rev-vdW-DF2 predicts that an AbbA BaC-stacked antiparallel heterobilayer of CdBr2 on InSe (stacking listed bottom to top, anions in uppercase, layers strained to a common in-plane lattice constant) (remark: not checked against measurements; sensitive to the choice of valence shells) has an interlayer spacing between the facing atomic planes of 3.134 Å.
r²SCAN+rVV10 predicts that the reaction Mo(NMe2)4 → Mo(NMe2)3* + NMe2* (Mo(NMe2)4 = tetrakis(dimethylamido)molybdenum) on clean Mo(110) (1.12 nm² surface unit cell) (remark: this method missed its lab check on barriers; a higher saddle may lie on the way; other bonds change too; the adsorbed molecule has a nearly broken bond) has an activation barrier (from the adsorbed state) of 0.05 eV.
r²SCAN+rVV10 predicts that a freestanding HfO2 membrane with (110) faces and 6 cation layers, derived from the tetragonal P42/nmc polymorph ((a, b, c) = (3.6, 3.6, 5.2) Å for indexing, 2:1 Cl-for-O exchange on both faces, 1 O replaced per face per 26 Å² cell) (remark: not checked against measurements) has an energy of the crystal that it was cut from relative to the bulk monoclinic (P21/c) phase of 127.8 meV per cation.
RPBE//rev-vdW-DF2 predicts that O2 adsorbed on Ru(10-11) (remark: the same calculation in rev-vdW-DF2 missed its lab check; some starts fell apart, so it may be short-lived) has an adsorption energy (negative if bound) of -1.76 eV and a formation energy (against H2O(g) and H2(g)) of 2.96 eV.
r²SCAN+rVV10 gives the reaction C2H5O* → C2H4O + H* at a full inhibitor layer of ethanol (bound by EtOH → C2H5O* + ½ H2; 6.7 per nm²) on clean W(110) (1.48 nm² surface unit cell) a Bader charge of the reacting C atom at the transition state of 0.38 e, a Bader charge of the reacting O atom at the transition state of -1.20 e and a Bader charge of the reacting H atom at the transition state of -0.24 e.
PBE0-D3(BJ) gives the gas-phase reaction HfCl4(C2H4) → HfCl4 + C2H4 (remark: not checked against measurements) a bond dissociation enthalpy at 298 K of 18.6 kJ/mol and a reaction entropy at 298 K and 1 bar of 125 J/(mol K).
PBE0-D3(BJ)//ωB97X-D3(BJ) predicts that the gas-phase dissociative ionization e⁻ + SiH3(NsBu2) → SiH3 + NsBu2⁺ (rearranged) + 2 e⁻ (remark: not checked against measurements) has a thermochemical threshold energy at 0 K of 8.04 eV.
PBEsol ΔSCF on r²SCAN geometries predicts that the Cl-O pair (Cl_O–O_i) in α-Al2O3 (charge -1, atom: Al with 5 O at 1.79 to 2.04 Å and 1 Cl at 2.16 Å, 2.2 Å from the defect) (remark: such values missed their lab check, which had only other elements) has a core-level Al 2p binding-energy shift (relative to the perfect crystal) of -0.48 eV.
DFT-r2SCAN gives a substitutional In impurity at the Zr site (In_Zr) in monoclinic ZrO2 (space group P2_1/c) (remark: this charge state isn't settled) a Bader charge of the In atom (defect charge +2) of 2.03 e and a Bader charge of the In atom (defect charge +1) of 2.03 e.
DFT-PBEsol predicts that the step along [010] on the (100) surface of Al (space group Fm-3m) (unreconstructed monatomic step, vicinal (701) surface, terrace width 14.1 Å, Al atom with coordination number 11 (cutoff 3.41 Å)) has an outward displacement from the bulk site (normal to the vicinal surface) of -0.03 Å and a mean change in its bond lengths from the bulk of -0.3 %.
HSE06 + Boltzmann transport with a constant relaxation time predicts that NiAsSe (space group P2_13) (geometry optimized at the r²SCAN level) (remark: the same calculation in r2SCAN missed its lab check on Hall coefficients for a constant mean free path; the mean Hall coefficient's sign depends on the scattering that is assumed) has an ordinary weak-field Hall coefficient at 295 K (negative if electron-like) of -1.95 ×10⁻¹⁰ m³/C.
B3LYP-D4/C-PCM predicts that the third intermediate in the aqueous cleavage of the Si-N bond of Si(NHSiH3)2F-NHSiH3 (a cluster model of silicon nitride) by NH2OH (by its O) (3 further explicit waters, etchant at 1 mol/L, associative path; at this point: adduct) has a Si-N distance (bond to the leaving group) of 1.986 Å, a Si-O distance (new bond) of 1.702 Å and an angle between the new bond and the bond to the leaving group of 82 degrees.
transition-state theory on HSE06-D3(BJ)//r²SCAN+rVV10 gives the reaction O-H* + (O)2TaCl3* → (O)3TaCl2* + HCl (later ligand exchange; following O-H* + TaCl5 → O-TaCl4* + HCl and then O-H* + O-TaCl4* → (O)2TaCl3* + HCl; the grafted Ta is bonded to two O of the surface) on amorphous SiO2 with a surface OH concentration of 4.1 per nm² (surface cell area 1.45 nm²) (remark: r2SCAN+rVV10 missed its lab check on barriers; may be largely strain; one patch of a glass that a learned potential made) a log10 of the rate constant of crossing the barrier in s⁻¹ (100 °C) of -2.5, a log10 of the rate constant of crossing the barrier in s⁻¹ (200 °C) of 0.6, a log10 of the rate constant of crossing the barrier in s⁻¹ (300 °C) of 2.6 and a log10 of the rate constant of crossing the barrier in s⁻¹ (400 °C) of 4.0.
scalar-relativistic ωB97M-V gives an isolated pair of neutral Sc and Sb atoms (lowest electronic state found, spin-unrestricted) (remark: unlike r2SCAN's) a net number of unpaired spins (1.5 Å apart) of 0.00.
r²SCAN+rVV10//rev-vdW-DF2 gives the reaction AlH(hfac)* → AlH* + hfac* on Ir(111) (hfac: hexafluoroacetylacetonate) (remark: the same calculation in rev-vdW-DF2 missed its lab check; a bond is so stretched that an adsorbate may be little more than its pieces) an activation barrier from the adsorbed reactant of 1.74 eV.
DFT (LDA) predicts that monoclinic (P21/c) HfO2 with La on 12.5% of the cation sites, Ge on 6.25% of the cation sites and compensating vacancies on 3.12% of the O sites (stress-free, one quasi-random Hf26La4Ge2O62 cell) (remark: not checked against measurements) has a mean optical permittivity of 4.96.
rev-vdW-DF2 predicts that the elementary step CH2CC* → CH2* + C2* over the Si termination of hexagonal MoSi2(10-11) (remark: not checked against measurements) has a reaction energy (each species adsorbed separately) of 0.14 eV.
ωB97M-V/C-PCM//B3LYP-D4 predicts that the aqueous cleavage of the In-Sb bond of In(OH)2(H2O)-SbH2 (a cluster model of InSb) by HBr (3 further explicit waters, etchant at 1 mol/L, its parts already together, direct path with no adduct) (remark: this method missed its lab check; the change with temperature is unreliable; a lower path may exist; the metal has fewer neighbors than in many solids, so may react far more easily than its film; the metal may hold too few waters; ωB97M-V's barriers on metals are below measured ones) has a log10 of the Eyring rate per bond in s⁻¹ (80 °C, 1 mol/L of preassociated etchant) of -12.4.
B2GP-PLYP-D3(BJ)//ωB97X-D3(BJ) predicts that the gas-phase dissociative ionization e⁻ + LaCl2(NHMe) → LaCl(NHMe) + Cl⁺ + 2 e⁻ (remark: not checked against measurements) has a thermochemical threshold energy at 0 K of 18.25 eV.
DD-PBE0 on r²SCAN geometries predicts that an extra La atom in OSG (SiCOH) in which one quarter of the bridges are CH2 (+1 charge state, average over supercells) (remark: not checked against measurements; the glass is a bond-switching model; a lower path may be missing; a saddle is unconfirmed) has a barrier to migrate 10 Å from its lowest site of 2.94 eV.
ωB97M-V//r²SCAN+rVV10 gives AlMe3 adsorbed on bare Si(100), with buckled dimers (p(2×2)) (coverage 0.85 per nm², reacted: split into AlC2H6 (on Si) and CH3 (on Si), 1 Al-C bond opened) (remark: the same calculation in r2SCAN+rVV10 missed its lab check; counts from the monomer, though the vapour can be largely dimers) a reactive adsorption energy from the gas (negative if exothermic) of -2.79 eV.
HSE06 on r²SCAN geometries predicts that an O atom (bonded to 2 In, 1 Ga and 1 Zn at 1.82 to 2.40 Å) in amorphous In-Ga-Zn oxide (In:Ga:Zn = 2:1:2) (defect-free, quenched sample 1) (remark: such values missed their lab check; a learned potential made the glass) has a quadrupole coupling C_Q of ¹⁷O of 3.49 MHz.
r²SCAN+rVV10//rev-vdW-DF2 gives CH2NH2* → CH2NH* + H* on the Si-terminated C54-TiSi2(111) surface (remark: not checked against measurements) a reaction energy (each species adsorbed separately) of -0.32 eV.
DFT-r2SCAN gives w-Al0.75Sc0.25N:B with B at 8.33% of cation sites ((0001)-oriented film at 0% biaxial strain, single Al32Sc12B4N48 special quasirandom structure, monodomain) (remark: not checked against measurements) an elastic constant C11 of 303 GPa, an elastic constant C12 of 137 GPa, an elastic constant C13 of 121 GPa, an elastic constant C33 of 248 GPa and an elastic constant C44 of 101 GPa.